Holes in OZn (P3m1) was studied in HSE06 + spin-orbit coupling, where its Seebeck coefficient at 900 K (doping 1e+18 per cm³) equals 799 μV/K, its Seebeck coefficient at 900 K (doping 1e+19 per cm³) equals 601 μV/K and its Seebeck coefficient at 900 K (doping 1e+20 per cm³) equals 404 μV/K. Electrons in Br4K2Zn (P21/m) was studied in r2SCAN + spin-orbit coupling, where its Seebeck coefficient at 900 K (doping 1e+18 per cm³) equals -521 μV/K, its Seebeck coefficient at 900 K (doping 1e+19 per cm³) equals -324 μV/K and its Seebeck coefficient at 900 K (doping 1e+20 per cm³) equals -146 μV/K. Within HSE06 + spin-orbit coupling, holes in Au2F8Mg (P21/c) (remark: The holes are so heavy that they may hop rather than move in bands, which the calculation assumes) is found to have a Seebeck coefficient at 900 K (doping 1e+18 per cm³) of 864 μV/K, a Seebeck coefficient at 900 K (doping 1e+19 per cm³) of 665 μV/K, a Seebeck coefficient at 900 K (doping 1e+20 per cm³) of 467 μV/K and a Seebeck coefficient at 900 K (doping 1e+21 per cm³) of 267 μV/K. Holes in Sr2BiV3O11 (P-1) was studied in r2SCAN + spin-orbit coupling (remark: The holes are so heavy that they may hop rather than move in bands, which the calculation assumes), where its Seebeck coefficient at 900 K (doping 1e+18 per cm³) equals 746 μV/K, its Seebeck coefficient at 900 K (doping 1e+19 per cm³) equals 547 μV/K, its Seebeck coefficient at 900 K (doping 1e+20 per cm³) equals 348 μV/K and its Seebeck coefficient at 900 K (doping 1e+21 per cm³) equals 144 μV/K. Holes in ordered Hg0.25Zn0.75Se (Pmn21) was studied in HSE06 + spin-orbit coupling, where its Seebeck coefficient at 900 K (doping 1e+18 per cm³) equals 648 μV/K, its Seebeck coefficient at 900 K (doping 1e+19 per cm³) equals 451 μV/K, its Seebeck coefficient at 900 K (doping 1e+20 per cm³) equals 261 μV/K and its Seebeck coefficient at 900 K (doping 1e+21 per cm³) equals 107 μV/K. Electrons in O5Se2Zn (Pbcn) was studied in r2SCAN + spin-orbit coupling, where its Seebeck coefficient at 900 K (doping 1e+18 per cm³) equals -703 μV/K, its Seebeck coefficient at 900 K (doping 1e+19 per cm³) equals -505 μV/K, its Seebeck coefficient at 900 K (doping 1e+20 per cm³) equals -309 μV/K and its Seebeck coefficient at 900 K (doping 1e+21 per cm³) equals -134 μV/K. Electrons in O5SiSrZr (C2/c) was studied in HSE06 + spin-orbit coupling, where its Seebeck coefficient at 900 K (doping 1e+18 per cm³) equals -706 μV/K, its Seebeck coefficient at 900 K (doping 1e+19 per cm³) equals -508 μV/K, its Seebeck coefficient at 900 K (doping 1e+20 per cm³) equals -313 μV/K and its Seebeck coefficient at 900 K (doping 1e+21 per cm³) equals -144 μV/K. Within HSE06 + spin-orbit coupling, electrons in AgCuLa2O2S2 (P-4m2) is found to have a Seebeck coefficient at 900 K (doping 1e+18 per cm³) of -520 μV/K, a Seebeck coefficient at 900 K (doping 1e+19 per cm³) of -324 μV/K and a Seebeck coefficient at 900 K (doping 1e+20 per cm³) of -147 μV/K. Electrons in Cu2HgIn2S5 (Cm) was studied in r2SCAN + spin-orbit coupling (remark: The undoped crystal's own electrons and holes change the coefficient by 10 μV/K or more up to 10¹⁸ per cm³ at 300 K, up to 10¹⁹ at 600 K and up to 10¹⁹ at 900 K, and the second set's often at heavier doping and lower temperature too. Those values hang on the gap, and on giving electrons and holes the same relaxation time. r2SCAN usually makes a gap too narrow. HSE06 gives these bands a gap of 0.75 eV), where its Seebeck coefficient at 900 K (doping 1e+18 per cm³) equals -64 μV/K, its Seebeck coefficient at 900 K (doping 1e+19 per cm³) equals -77 μV/K and its Seebeck coefficient at 900 K (doping 1e+20 per cm³) equals -74 μV/K. Electrons in LaO6Sr2Ta (P21/c) was studied in r2SCAN + spin-orbit coupling, where its Seebeck coefficient at 900 K (doping 1e+18 per cm³) equals -722 μV/K, its Seebeck coefficient at 900 K (doping 1e+19 per cm³) equals -525 μV/K, its Seebeck coefficient at 900 K (doping 1e+20 per cm³) equals -333 μV/K and its Seebeck coefficient at 900 K (doping 1e+21 per cm³) equals -168 μV/K. Within HSE06 + spin-orbit coupling, electrons in C12H21N2NaS (P-1) (remark: The electrons are so heavy that they may hop rather than move in bands, which the calculation assumes) is found to have a Seebeck coefficient at 900 K (doping 1e+18 per cm³) of -776 μV/K, a Seebeck coefficient at 900 K (doping 1e+19 per cm³) of -578 μV/K, a Seebeck coefficient at 900 K (doping 1e+20 per cm³) of -379 μV/K and a Seebeck coefficient at 900 K (doping 1e+21 per cm³) of -182 μV/K. Within r2SCAN + spin-orbit coupling, holes in As2Hf (Pnma) (remark: The undoped crystal's own electrons and holes change the coefficient by 10 μV/K or more up to 10²⁰ per cm³ at 300 K, up to 10²⁰ at 600 K and up to 10²¹ at 900 K, and the second set's often at heavier doping and lower temperature too. Those values, of which some even have their sign reversed, hang on the overlap, and on giving electrons and holes the same relaxation time. r2SCAN can close a real gap) is found to have a Seebeck coefficient at 900 K (doping 1e+18 per cm³) of -10 μV/K, a Seebeck coefficient at 900 K (doping 1e+19 per cm³) of -9 μV/K, a Seebeck coefficient at 900 K (doping 1e+20 per cm³) of -3 μV/K and a Seebeck coefficient at 900 K (doping 1e+21 per cm³) of 41 μV/K. Holes in α-PbO2-type GeO2 was studied in HSE06 + spin-orbit coupling, where its Seebeck coefficient at 900 K (doping 1e+18 per cm³) equals 860 μV/K, its Seebeck coefficient at 900 K (doping 1e+19 per cm³) equals 661 μV/K, its Seebeck coefficient at 900 K (doping 1e+20 per cm³) equals 464 μV/K and its Seebeck coefficient at 900 K (doping 1e+21 per cm³) equals 275 μV/K. Holes in nevskite (BiSe) was studied in HSE06 + spin-orbit coupling, where its Seebeck coefficient at 900 K (doping 1e+18 per cm³) equals -44 μV/K, its Seebeck coefficient at 900 K (doping 1e+19 per cm³) equals -42 μV/K, its Seebeck coefficient at 900 K (doping 1e+20 per cm³) equals -21 μV/K and its Seebeck coefficient at 900 K (doping 1e+21 per cm³) equals 27 μV/K. Within r2SCAN + spin-orbit coupling, electrons in CdCl5Cs3 (I4/mcm) is found to have a Seebeck coefficient at 900 K (doping 1e+18 per cm³) of -566 μV/K, a Seebeck coefficient at 900 K (doping 1e+19 per cm³) of -368 μV/K, a Seebeck coefficient at 900 K (doping 1e+20 per cm³) of -181 μV/K and a Seebeck coefficient at 900 K (doping 1e+21 per cm³) of -27 μV/K. Within r2SCAN + spin-orbit coupling, electrons in F6PdSr2 (Cmce) (remark: The electrons are so heavy that they may hop rather than move in bands, which the calculation assumes) is found to have a Seebeck coefficient at 900 K (doping 1e+18 per cm³) of -826 μV/K, a Seebeck coefficient at 900 K (doping 1e+19 per cm³) of -629 μV/K, a Seebeck coefficient at 900 K (doping 1e+20 per cm³) of -430 μV/K and a Seebeck coefficient at 900 K (doping 1e+21 per cm³) of -226 μV/K. Within HSE06 + spin-orbit coupling, holes in Bi5LaO9 (Cm) is found to have a Seebeck coefficient at 900 K (doping 1e+18 per cm³) of 746 μV/K, a Seebeck coefficient at 900 K (doping 1e+19 per cm³) of 547 μV/K, a Seebeck coefficient at 900 K (doping 1e+20 per cm³) of 348 μV/K and a Seebeck coefficient at 900 K (doping 1e+21 per cm³) of 143 μV/K. Holes in NdO7RbTa2 (P4/mmm) was studied in r2SCAN + spin-orbit coupling, where its Seebeck coefficient at 900 K (doping 1e+18 per cm³) equals 827 μV/K, its Seebeck coefficient at 900 K (doping 1e+19 per cm³) equals 629 μV/K, its Seebeck coefficient at 900 K (doping 1e+20 per cm³) equals 431 μV/K and its Seebeck coefficient at 900 K (doping 1e+21 per cm³) equals 237 μV/K. Electrons in HSeY (P-6m2) was studied in HSE06 + spin-orbit coupling, where its Seebeck coefficient at 900 K (doping 1e+18 per cm³) equals -486 μV/K, its Seebeck coefficient at 900 K (doping 1e+19 per cm³) equals -292 μV/K and its Seebeck coefficient at 900 K (doping 1e+20 per cm³) equals -141 μV/K. Within r2SCAN + spin-orbit coupling, holes in Li3SbO4 (P2/c) is found to have a Seebeck coefficient at 900 K (doping 1e+18 per cm³) of 876 μV/K, a Seebeck coefficient at 900 K (doping 1e+19 per cm³) of 678 μV/K, a Seebeck coefficient at 900 K (doping 1e+20 per cm³) of 480 μV/K and a Seebeck coefficient at 900 K (doping 1e+21 per cm³) of 283 μV/K. Within HSE06 + spin-orbit coupling, holes in B4H16NaY (Cmcm) is found to have a Seebeck coefficient at 900 K (doping 1e+18 per cm³) of 821 μV/K, a Seebeck coefficient at 900 K (doping 1e+19 per cm³) of 622 μV/K, a Seebeck coefficient at 900 K (doping 1e+20 per cm³) of 424 μV/K and a Seebeck coefficient at 900 K (doping 1e+21 per cm³) of 224 μV/K. Within HSE06 + spin-orbit coupling, holes in GaO4V (I-4) (remark: The holes are so heavy that they may hop rather than move in bands, which the calculation assumes) is found to have a Seebeck coefficient at 900 K (doping 1e+18 per cm³) of 904 μV/K, a Seebeck coefficient at 900 K (doping 1e+19 per cm³) of 706 μV/K, a Seebeck coefficient at 900 K (doping 1e+20 per cm³) of 507 μV/K and a Seebeck coefficient at 900 K (doping 1e+21 per cm³) of 307 μV/K. Holes in C10H12O14Y2 (P-1) was studied in HSE06 + spin-orbit coupling (remark: The holes are so heavy that they may hop rather than move in bands, which the calculation assumes), where its Seebeck coefficient at 900 K (doping 1e+18 per cm³) equals 751 μV/K, its Seebeck coefficient at 900 K (doping 1e+19 per cm³) equals 553 μV/K, its Seebeck coefficient at 900 K (doping 1e+20 per cm³) equals 354 μV/K and its Seebeck coefficient at 900 K (doping 1e+21 per cm³) equals 152 μV/K. Electrons in As3AuSn2 (Cc) was studied in HSE06 + spin-orbit coupling, where its Seebeck coefficient at 900 K (doping 1e+18 per cm³) equals -47 μV/K, its Seebeck coefficient at 900 K (doping 1e+19 per cm³) equals -53 μV/K, its Seebeck coefficient at 900 K (doping 1e+20 per cm³) equals -96 μV/K and its Seebeck coefficient at 900 K (doping 1e+21 per cm³) equals -66 μV/K.